trigonal Sc4In2O9 (space group P-3c1, No. 165) / G0W0 from r2SCAN / theoretical Eg,dir − Eg (G0W0, no excitonic effects) 0.00 eV
single-layer MoS2 on a Sn(101) electrode / r2SCAN+rVV10 / energy per unit area to separate the interface into unrelaxed slabs 0.405 J m⁻² / sheet-to-surface distance 3.13 Å / WF of the contact 4.13 eV / sheet-induced vacuum level shift 0.455 eV
ZnTe(110) grown on LiC(011) / r2SCAN+rVV10 / work of interfacial separation 0.313 J m⁻² / smallest cross-interface atomic separation 2.01 Å / dipole-induced potential shift at the interface 1.34 eV
ZrSi2/Cd2SeTe(001) Schottky contact / r2SCAN with HSE06 band edges (remark: this method failed a lab check: a barrier's change between two contacts on one III–V crystal; this method failed a lab check: a barrier's change between two nitrides or other such compounds on Si or Ge) / Schottky barrier Φn 0.132 eV / Schottky barrier Φp 0.965 eV
ScN(100)/ZrGeO4(001) interface / r2SCAN+rVV10 with HSE06 band edges / valence band lineup (ScN measured from ZrGeO4) 3.82 eV / conduction band lineup (ScN measured from ZrGeO4) -1.08 eV
La2O2Se(01-11)/tetragonal BaTiO3(100) interface / r2SCAN+rVV10 with HSE06 band edges / valence band lineup (La2O2Se measured from BaTiO3) 1.54 eV / conduction band lineup (La2O2Se measured from BaTiO3) 1.51 eV
Ag(001)/Al2O3(01−12) (corundum structure) interface / r2SCAN+rVV10 (remark: this method failed a lab check: a work of adhesion's change between two substrates) / work of separation (WoS) 0.830 J m⁻² / metal–substrate work of adhesion Wa (not exceeding 2σ_metal) 0.826 J m⁻² / wetting angle 111 °; vs experiment: Ag on Al2O3: work of adhesion 0.435 J/m² (polycrystal, solid metal, sintered at 700 C in H2)
SnO(001)/ZnTe(100) interface / r2SCAN+rVV10 with HSE06 band edges / valence band lineup (SnO measured from ZnTe) -0.110 eV / conduction band lineup (SnO measured from ZnTe) -1.90 eV